DFT results

An ordered monolayer of the thiol C12H26S (R-SH → RS* + ½ H2, R = dodecyl) on bare RuAl(110) (3.19 molecules per nm², 2 per cell) was studied in rev-vdW-DF2 (remark: this kind of calculation missed its lab check; r2SCAN+rVV10's magnetism here may be an artefact; such tilts were far too large), where its mean tilt of the tails from the surface normal equals 55 degrees.
Within r2SCAN on HSE06 geometries, a vanadium-on-Hf substitution in m-HfO2 (charge -1, spin 1, about C1 symmetry, nucleus: O with 3 Hf at 2.12 to 2.22 Å and 1 V at 2.15 Å, 2.15 Å from the atom with the most spin) is found to have a quadrupole coupling eQVzz/h of ¹⁷O of -1.09 MHz and a net spin on the atom (in its Voronoi cell) of 0.012 electrons.
A Na-on-Mg substitution next to a missing Mg atom in MgO (charge +1, spin 2, about C2v symmetry, nucleus: Na with 6 O at 2.21 to 2.25 Å, part of the defect, 2.25 Å from the atom with the most spin) was studied in DD-PBE0 on HSE06 geometries, where its quadrupole coupling eQVzz/h of ²³Na equals -2.41 MHz and its net spin on the atom (in its Voronoi cell) equals -0.002 electrons.
Within TASK, Si on Ga's site with added H near the interface of pseudomorphic Al0.25Ga0.75N on GaN(0001) (4.2 Å into the Al0.25Ga0.75N from interface 1, the Ga face, (0001), of GaN against Al0.25Ga0.75N) (remark: one site in one model; one charge is only metastable; the passivant doesn't stay bonded at the defect; its depth differs with its charge; the same calculation in HSE06 missed its lab check) is found to have a transition level above valence band of GaN (+2/+1) of 3.28 eV.
Cr dissolved in orthorhombic IrSi (Pnma, no. 62) (chemical potentials bounded by the elemental phases or spontaneous vacancy formation, competing compounds not considered) was studied in PBEsol on r2SCAN geometries (remark: not checked against measurements), where its equilibrium activation energy of diffusion as an interstitial, from its most stable site (Ir-rich) equals 2.90 eV and its equilibrium activation energy of diffusion as an interstitial, from its most stable site (Si-rich) equals 4.35 eV.
Within DD-RSH-CAM, a Ru-on-Zn substitution in zinc-blende ZnS (F-43m, no. 216) is found to have a zero phonon line (hole capture at charge -1) of 2.73 eV, a relaxation energy (hole capture at charge -1) of 0.26 eV, a mean phonon energy (hole capture at charge -1) of 28 meV, a lower bound on the Huang Rhys factor (hole capture at charge -1) of 9.0, a classical barrier to nonradiative capture (hole capture at charge -1) of 5.94 eV and an emission peak if radiative (hole capture at charge -1) of 2.47 eV.
The removal of one surface atom as Ni(g) on originally adsorbate-free NiSi(010) (space group setting Pnma, shortest cell edge b) after an uptake of 10.6 S atoms/nm² (simulation cell with a 1.13 nm² cross-section parallel to the surface) was studied in rev-vdW-DF2//r2SCAN+rVV10 (remark: not checked against measurements; a rebuilt layer, which a real surface needn't reach; an upper bound; the starting surface has a lower form), where its removal energy (at the easiest site found, with any ligands taken from the surface) equals 5.72 eV.
Within r²SCAN, an O atom (bonded to 3 In; to 4 In without the defect; 2.74 Å from the defect) at an O vacancy (charge 0; the missing O was bonded to 3 In; nearest metals In at 1.3 Å, In at 1.7 Å, In at 3.4 Å, Zn at 3.5 Å and In at 3.5 Å) in amorphous InZnO_x (In/Zn = 2/1) (remark: not checked against measurements; a learned potential made the glass; the structure isn't a minimum in HSE06; it may ionize in a larger cell; includes a lasting rearrangement of the glass; with the core hole its sign may differ) is found to have an initial-state O 1s binding-energy shift (relative to its element's mean in the defect-free film) of -0.60 eV and an initial-state O 1s binding-energy shift (relative to the same atom without the defect) of -0.38 eV.
the aqueous cleavage of the B-N bond of B(NH2)2-NHB(NH2)2 (a cluster model of boron nitride) by HF2⁻ (3 further explicit waters, etchant at 1 mol/L, associative path) was studied in ωB97M-V/SMD//B3LYP-D4 (remark: this method missed its lab check), where its Gibbs energy of the reactant complex relative to the separated reactants (25 °C) equals 33.6 kJ/mol, its Gibbs energy of the first transition state relative to the separated reactants (B-F forms, 25 °C) equals 58.7 kJ/mol, its Gibbs energy of the first intermediate relative to the separated reactants (adduct, 25 °C) equals 1.7 kJ/mol, its Gibbs energy of the second intermediate relative to the separated reactants (adduct, 25 °C) equals 54.7 kJ/mol, its Gibbs energy of the third intermediate relative to the separated reactants (adduct, 25 °C) equals 29.7 kJ/mol and its Gibbs energy of the fourth transition state relative to the separated reactants (B-N breaks, 25 °C) equals 45.0 kJ/mol.
Within r2SCAN-D4/SMD//B3LYP-D4 with 12 explicit outer waters, the reaction [Fe(H2O)6]³⁺ + C9H6NO⁻ ⇌ [Fe(C9H6NO)(H2O)4]²⁺ + 2 H2O in aqueous solution (ligand, in any protonation state: 8-hydroxyquinolinate) (remark: the same calculation in ωB97M-V/SMD missed its lab check; the method's mean absolute error on like measurements is 2.9 log units; a ligand is largely a radical, so the oxidation state is only formal) is found to have a log10 of the binding constant at 25 °C of 13.5.
Within transition-state theory on HSE06-D3(BJ)//r2SCAN+rVV10 with a ωB97M-V cluster correction, the etch step (*N)SiF3 + COF2(g) → *N(COF) + SiF4(g) (COF2 breaking the last Si-N back bond; once the site has reacted with 2 HF) on (0001)-oriented β-Si3N4 capped with F and NH at respective areal densities of 6.0 and 6.0 per nm² (computational cell spanning 1.50 nm² in the surface plane) (remark: r2SCAN+rVV10 missed its lab check on barriers) is found to have a log10 of the rate of crossing the barrier in s⁻¹ (from the gas at 1 Torr, per free site, 25 °C) of -42.1, a log10 of the rate of crossing the barrier in s⁻¹ (from the gas at 1 Torr, per free site, 250 °C) of -24.0, a log10 of the rate of crossing the barrier in s⁻¹ (from the gas at 1 Torr, per free site, 600 °C) of -14.1, a log10 of the rate constant of crossing the barrier in s⁻¹ (from the adsorbed state, 25 °C) of -36.3, a log10 of the rate constant of crossing the barrier in s⁻¹ (from the adsorbed state, 250 °C) of -16.2 and a log10 of the rate constant of crossing the barrier in s⁻¹ (from the adsorbed state, 600 °C) of -5.5.
A Ga atom (bonded to 4 O at 1.80 to 1.85 Å) in amorphous In-Ga oxide (In:Ga = 1:1) (defect-free, quenched sample 6) was studied in r2SCAN with semicore states (remark: such values missed their lab check; a learned potential made the glass; the sign means little, as η is near 1), where its quadrupole coupling C_Q of ⁷¹Ga equals 10.8 MHz.
Within r2SCAN with a full core hole, an O atom (neighbours In at 2.01 Å (which has 4 O), Zn at 2.01 Å (4 O), Zn at 2.12 Å (4 O), Zn at 2.27 Å (4 O); 2.29 Å from the defect) at an O vacancy (charge 0; the missing O was bonded to 1 In and 3 Zn; nearest metals Zn at 1.7 Å, Zn at 1.9 Å, Zn at 2.0 Å, In at 2.6 Å and Zn at 3.1 Å) in amorphous InZnO_x (In/Zn = 1/5) (spectrum broadened by 1 eV, photon energies calibrated using the experimental ZnO peak) (remark: such values missed their lab check; a learned potential made the glass; it may ionize in a larger cell) is found to have an onset of the O K-edge absorption (where the cross-section reaches 0.25 Mb) of 530.61 eV, a centroid of the O K-edge absorption (over 528 to 548 eV) of 538.23 eV, a peak energy of the O K-edge absorption (1st of 4 peaks) of 531.4 eV, a peak energy of the O K-edge absorption (2nd of 4 peaks) of 534.2 eV, a peak energy of the O K-edge absorption (3rd of 4 peaks) of 537.2 eV and a peak energy of the O K-edge absorption (4th of 4 peaks) of 540.6 eV.
Within LAK on r2SCAN geometries, an O atom (bonded to 4 In at 2.10 to 2.42 Å) in amorphous In-Zn oxide (In:Zn = 5:1) (defect-free, quenched sample 5) (remark: such values missed their lab check; a learned potential made the glass) is found to have a quadrupole coupling C_Q of ¹⁷O of 2.32 MHz.
Within HISS, a vacancy of O in wurtzite BeO (P63mc) (net spin 1 μB at charge -3 and 0 μB at charge -4, in a metastable form at charge -3) (remark: one charge is never the lowest (negative U); the same atoms are lower as another defect; an unsure charge correction; the carrier changes its orbital on the way; one vibration describes it poorly; such barriers missed their lab check, and real ones can be far lower) is found to have a classical capture barrier from the configuration-coordinate curves (electron capture at charge -3) of 0.00 eV and a Marcus capture barrier (electron capture at charge -3) of 0.02 eV.
Within GGA-PBEsol, monoclinic (P21/c) Hf0.5Zr0.5O2 with Ba on 6.25% of the cation sites and Nb on 12.5% of the cation sites (stress-free, one quasi-random Hf13Zr13Nb4Ba2O64 cell) (remark: not checked against measurements; the monoclinic phase is strongly distorted) is found to have a shortest edge of the pseudocubic cell of 5.163 Å, a middle edge of the pseudocubic cell of 5.208 Å and a longest edge of the pseudocubic cell of 5.310 Å.